Calculated properties

## the transition state of the gas-phase ligand exchange Ni(CH2CHCH2)Cp + SiH(CH3)3 → NiHCp + Si(CH2CHCH2)(CH3)3, singlet path
ωB97X-D3(BJ) results
r(Ni–C) for the bond being broken: 2.05 Å
MBO of the breaking Ni–C bond: 0.44
r(Si–H) for the bond being broken: 2.32 Å
MBO of the breaking Si–H bond: 0.16
Ni-H distance (forming bond): 1.44 Å
MBO(Ni···H) for the bond being formed: 0.80

## exchange reaction ReF₆(g) + BH₃(g) → ReHF₅(g) + BH₂F(g)
transition-state theory with Eckart tunneling on ωB97M-V//ωB97X-D3(BJ) results
remark: not checked against measurements; strong spin-orbit coupling is left out
base-10 logarithm of the high-pressure-limit probability of reaction per collision at 100 °C: -8.1
base-10 logarithm of the high-pressure-limit probability of reaction per collision at 200 °C: -7.1
base-10 logarithm of the high-pressure-limit probability of reaction per collision at 300 °C: -6.5
base-10 logarithm of the high-pressure-limit probability of reaction per collision at 400 °C: -6.0

## zircon (ZrSiO₄), Be_Zr
HSE results
remark: the host's gap may be too narrow
ε(2+/0) − Ev: 1.14 eV
Ec − ε(2+/0): 5.32 eV
ε(0/2-) − Ev: 1.52 eV
Ec − ε(0/2-): 4.94 eV

## non-crystalline Ta₇₂Si₁₈C₁₀, melt-quenched
GGA-PBEsol results
remark: a learned potential made the glass
dens.: 14.2 g/cm³

## otherwise bare InN(101̄0), reaction GaCl3(g) + NH2* → NH(GaCl2)* + HCl(g) (exchange with a surface group; the two bonds swap partners) at a surface In atom, a neighbouring N bears H, 1.61 nm² cell
rev-vdW-DF2//r2SCAN+rVV10 results
remark: not checked against measurements; a lower path may exist; no saddle was found; the surface rearranged as it relaxed
Ea from the adsorbed state: 3.59 eV

## interstitial Co inside the layer of free-standing monolayer InSe
HSE results
stable charge state at midgap Fermi level: 1 e
upper limit of the stable charge-state range: 1 e
lowest thermodynamically stable charge state: 0.00 e

## titanium (P6₃/mmc), Ti-site Sb at the energy barrier top for 1/3[1̄21̄0] shear on (101̄0)
r²SCAN results
remark: this method probably overstates the magnetism
m_Sb at the fault-plane nearest site: 0.03 Bohr magnetons
magnetic moment of the antimony atom at a site remote from the fault plane: 0.00 Bohr magnetons

## hydroxylated monoclinic HfO2(-111), with 2.3 terminal OH and 2.3 bridging OH per nm², Cl atom (bonded to Hf of the surface) of intact adsorbed SOCl2, coverage 0.76 per nm²
r2SCAN ΔSCF on r2SCAN+rVV10 geometries results
remark: its lab check passed, but had no case like this; partly dissociated, with a bond stretched by over 18%; at best metastable, as a reacted form is lower
Cl 2p3/2 BE (vs. E_vac of the adsorbate-free surface, one-point calibration to experiment): 203.16 eV

## Te-site-doped CdTe (F-43m) with 4.5×10²⁰ N atoms per cm³ (3.12% of that sublattice), periodic array of neutral dopants, at the undoped r2SCAN+rVV10 lattice, no spin-orbit coupling
r²SCAN results
remark: the same calculation in HSE06 missed its lab check
calculated hole-induced band gap change in the pristine host (jellium model, equal carrier density): 0.014 eV
optical bandgap increase of the undoped host with as many holes in a homogeneous neutralizing background: 0.261 eV
optical effective mass of the undoped host with the same number of holes in a jellium background: 0.617 mₑ
unscreened free-carrier plasma energy of the dopant-free host under p-type jellium doping to the same carrier concentration: 1.00 eV

## SiH* → H* + Si* on Ir(100)
harmonic transition-state theory on rev-vdW-DF2 results
remark: this method missed its lab check on barriers
log10 of the rate constant of the forward reaction in s⁻¹ at 200 °C: 5.0
log10 of the rate constant of the forward reaction in s⁻¹ at 300 °C: 6.4
log10 of the rate constant of the forward reaction in s⁻¹ at 400 °C: 7.4
300 °C reverse rate constant per site at unit coverages, log10(k/s⁻¹): 4.9

## La/V-codoped ZrO₂ in the antipolar Pbca phase, 9.38 cation% La and 9.38 cation% V, stress-free, one quasi-random Zr26La3V3O64 cell
HSE06 on r2SCAN+rVV10 geometries results
remark: not checked against measurements
calculated VBM–CBM gap (counting any defect levels): 2.79 eV

## oxygen interstitial (O_i) in amorphous In-Zn oxide with In:Zn = 5:1
HSE06 (relaxed in HSE06) results
remark: a learned potential made the glass; not checked against measurements, and a related check on crystals missed
standard deviation of the (0/-2) charge transition level over sites: 0.14 eV
standard deviation of the (0/-1) charge transition level over sites: 0.30 eV
standard deviation of the (-1/-2) charge transition level over sites: 0.24 eV
site-to-site standard deviation of the charge transition level ε(-1/-2) relative to the VBM: 0.25 eV

## α-quartz silicon dioxide (P3₂21), (Zr_Si–As_Si) defect complex, charge 0, spin 1/2, about C1 symmetry, nucleus: O with 1 Si at 1.63 Å, 1 As at 1.86 Å and 1 Zr at 2.84 Å, 1.86 Å from the atom with the most spin
r2SCAN on HSE06 geometries results
remark: this charge is never the stable one
e²qQ/h for ¹⁷O: -5.58 MHz
Voronoi spin population of the atom: 0.228 electrons

## (001) TiO₂/ZrO₂ SL (anatase), 2 and 1 cation planes in turn, stress-free, space group C2/c, the ideal anatase cell's axes a ≤ b, single domain at 0 K and fixed strain
LDA results
remark: the same calculation in r2SCAN+rVV10 missed its lab check; one mode may be slightly unstable
Tr(ε_static)/3: 39.9
static permittivity ε⊥ perpendicular to the layers: 21.4
static k-value in the a direction: 49.1
εb(0): 49.1
total (ionic + electronic) dielectric constant in the c direction: 21.4

## half-monolayer (2×1) phase of O in triply coordinated sites on Mo(110), Co atom (in C12H10Co2O6; bonded to 4 C and Co, and to 2 Mo of the surface) of reacted dicobalt hexacarbonyl tert-butylacetylene (rearranged), coverage 0.55 per nm²
RPBE ΔSCF on r2SCAN+rVV10 geometries results
remark: its lab check passed, but had no case like this; its calibration, in a metal, may not carry over; other products may be lower; less sure for a transition metal in a compound
binding energy of the Co 2p3/2 photoemission line (zero at the Fermi level, calibrated using one measured line): 779.84 eV

## intermediate of the gas-phase ligand exchange Ti(N(CH3)2)2Cl2 + BH3 → TiH(N(CH3)2)Cl2 + BH2N(CH3)2, singlet, with both the old and the new bonds
ωB97X-D3(BJ) results
r(B–N) for the bond made in the reaction: 1.53 Å
bond order (Mayer) of the B–N bond formed on going from reactants to products: 0.89

## the reaction CO2* → CO* + O* on Al/Co-terminated CoAl(110) precovered with 6.6 CO per nm², 0.91 nm² cell
rev-vdW-DF2 results
remark: not checked against measurements; the layer rearranges into a higher form than its reference, and a lower one may exist
reaction energy for separately adsorbed reactants and products: -1.35 eV

## the reaction 3 NiCp(NO)(g) + AlCl3(g) → Ni3Al(s) + 6 C2H2(g) + 3 CO(g) + 3/2 N2(g) + 3 HCl(g)
CCSD(T) with measured sublimation enthalpies and rev-vdW-DF2's formation energy of the solid results
ΔH_rxn(298 K): 7.66 eV

## Ti(OH)₃-NHTi(OH)₃ + H₂SO₄ reaction in water (Ti–N cleavage, cluster model of an oxidized Ti nitride surface), 3 further explicit waters, etchant at 1 mol/L, its parts already together, a path on which the metal first binds the new group
LC-ωPBE-D3(BJ)/SMD//B3LYP-D4 results
remark: this method missed its lab check; the change with temperature is unreliable; the metal has fewer neighbors than in many solids, so may react far more easily than its film; the metal may hold too few waters; ωB97M-V's barriers on metals are below measured ones; forms with a further bridge, which can be much lower, were left out
log10(k_Eyring/s⁻¹) per bond at 80 °C with 1 mol/L pre-associated etchant: 7.5
log10(k_Eyring/s⁻¹) per bond at 160 °C with 1 mol/L pre-associated etchant: 8.7

## amorphous HfO2 on amorphous SiO2, O atom (bonded to 3 Hf at 2.01 to 2.14 Å; 2.9 Å from the defect's centre; 2.4 Å into the amorphous HfO2 from the interface) at an O vacancy with added 2 H (charge 0; 0.6 Å into the amorphous HfO2 from the interface) in a stack
r2SCAN ΔSCF on HSE06 geometries results
remark: atoms' shifts narrowly missed their lab check; one small model of the interface; includes a wider rearrangement of the stack
O 1s chemical shift from the average binding energy in the bulk-like region of the amorphous HfO₂ in the absence of the defect: -0.01 eV

## amorphous mixed oxide of indium, gallium and zinc in the atomic proportions 10:1:1, Zn atom (bonded to 4 O; to 5 O without the defect; 2.91 Å from the defect) at interstitial H (charge -1; as H on metal; nearest metals In at 1.9 Å, In at 2.2 Å, Ga at 2.9 Å, Zn at 2.9 Å and In at 3.1 Å)
HSE06 on r2SCAN geometries results
remark: such values missed their lab check; a learned potential made the glass; usually not the lowest form at this charge
zinc-67 quadrupolar coupling C_Q: 34.4 MHz

## thermal ABC-type ALD of NiAl (A = Ni(CO)₄, B = Al(CH₃)₃, C = H₂) on Al/Ni-terminated NiAl(110), doses: 10 Pa for 2 s then 100 Pa for 10 s then 100 Pa for 10 s, with 5 s purges
a mean-field microkinetic model on RPBE//rev-vdW-DF2 (worse than guessing on published processes) results
remark: this model missed its lab check; growth from the precursor alone may be false; the model has no sink for the precursor's carbon, so any that stays limits growth; unlimited, CVD-like growth from an endless supply of gas, off the film's composition, with solid C favoured
net Ni deposition per ALD cycle at 100 °C: 52 atoms/nm²
net Ni deposition per ALD cycle at 200 °C: 4600 atoms/nm²
net Al deposition per ALD cycle at 300 °C: 0.11 atoms/nm²
net Ni deposition per ALD cycle at 300 °C: 6400 atoms/nm²

## hydroxylated anatase TiO₂(001) at a terminal OH coverage of 4.7 nm⁻², O atom (in CH3O3S; bonded to S) of the adsorbed product of the step OH* + MeSO3H → O3SMe* + H2O, coverage 0.78 per nm²
HSE06 ΔSCF on r2SCAN+rVV10 geometries results
remark: not checked against measurements; the real surface's full reconstruction is left out; the product may have lower forms
O 1s binding energy minus that of O bonded to S in gaseous CH3SO3H: -0.92 eV

## non-crystalline InGaZnO₄, O atom (bonded to 2 Ga and 1 Zn; 2.82 Å from the defect) at an O vacancy holding one H (charge -1; as H on metal; the missing O was bonded to 1 Ga and 3 Zn; nearest metals Zn at 1.6 Å, Zn at 1.8 Å, Ga at 1.9 Å, Zn at 2.0 Å and In at 3.4 Å)
LAK on r2SCAN geometries results
remark: such values missed their lab check; a learned potential made the glass; metals trap two of the electrons, and in HSE06 such forms are almost never as stable as charge +1
¹⁷O quadrupole coupling C_Q (eQV_zz/h): 2.95 MHz

## added Ti atom in a-HfSiO₄, charge +1, Fermi level at mid-gap, mean over cells' lowest sites
PBEsol on r2SCAN geometries results
remark: not checked against measurements; a learned potential made the glass; charge or spin leaves the guest in some cells
solution energy with bulk titanium as the reference state: 0.16 eV
solution energy relative to an isolated Ti atom: -5.67 eV

## bare Ru(0001), band of the antisymmetric C-H stretch of CH3 bonded to three Ru (2 modes per cell) at the reacting site after the step OMe* → O* + CH3* (earlier: OMe is adsorbed alone), 1.0 nm² cell
rev-vdW-DF2 results
remark: such values missed their lab check in r2SCAN+rVV10; the product may have lower forms
mean harmonic wavenumber weighted by IR intensity: 2759 cm^-1

## amorphous oxide of In and Ga in the atomic ratio 1:1, O atom (bonded to 1 In and 2 Ga; 2.43 Å from the defect) at interstitial H (charge -1; as a hydroxyl; nearest metals Ga at 2.4 Å, In at 2.7 Å, In at 2.8 Å, Ga at 3.0 Å and Ga at 3.1 Å)
r²SCAN results
remark: such values missed their lab check; a learned potential made the glass; it may ionize in a larger cell; metals trap two of the electrons, and in HSE06 such forms are almost never as stable as charge +1
¹⁷O quadrupole coupling C_Q (eQV_zz/h): 4.14 MHz
EFG tensor asymmetry: 0.27

## amorphous oxide of Ga and Zn in the atomic ratio 1:1, O atom (bonded to 2 Ga and 1 Zn at 1.84 to 2.07 Å), defect-free, quenched sample 4
HSE06 on r2SCAN geometries results
remark: such values missed their lab check; a learned potential made the glass
¹⁷O quadrupole coupling C_Q (eQV_zz/h): 5.96 MHz

## gaseous Hf(NMe2)3, name: tris(dimethylamido)hafnium
binary-encounter-Bethe (BEB) theory on G0W0 levels//ωB97X-D3(BJ) results
remark: not checked against measurements
total electron-impact ionization cross section at 50 eV: 31.0 Å²
total electron-impact ionization cross section at 70 eV: 32.3 Å²
total electron-impact ionization cross section at 100 eV: 31.1 Å²
total electron-impact ionization cross section at 200 eV: 24.4 Å²
total electron-impact ionization cross section at 500 eV: 14.2 Å²
total electron-impact ionization cross section at 1000 eV: 8.55 Å²

## silicon carbide (P6₃mc), carbon on the silicon sublattice at the Si core of a basal 90° Shockley partial, 4H polytype, Burgers vector 1/3⟨1-100⟩, line along ⟨11-20⟩, glide plane (0001), core structure: glide set, with the single-period reconstruction, one defect per 12.3 Å of line
dielectric-dependent r2SCAN hybrid on r2SCAN geometries results
remark: the same calculation in r2SCAN missed its lab check in Si
binding energy to the dislocation in charge state 0 (positive = attractive): 1.23 eV

## clean MgO(100) slab, surface Mg atom (bonded to 5 O, and to N of the adsorbate; 0.2 Å above the adsorbate-free surface's top heavy atom; one of 3 alike) beside intact adsorbed Zr(NMe2)4, coverage 0.71 per nm²
PBEsol ΔSCF on r2SCAN+rVV10 geometries results
remark: its lab check passed, but had no case like this; its calibration, in a metal, may not carry over
Mg 2p3/2 BE (vs. E_vac of the adsorbate-free surface, one-point calibration to experiment): 53.34 eV

## germanium, (Liᵢ–In_Ge) defect complex, in its lowest form at each charge
r²SCAN results
relaxation volume of the defect with charge 0: 18.0 Å³
rate of change of formation energy with (001) in-plane biaxial tensile strain at charge 0: -105 meV/%
rate of change of the formation energy with uniaxial-stress tensile strain along [110], q = 0, lowest value over orientations: -58 meV/%
strain derivative of the defect formation energy for uniaxial stress along [110] (tensile strain positive), charge state 0, maximum over defect orientations: -45 meV/%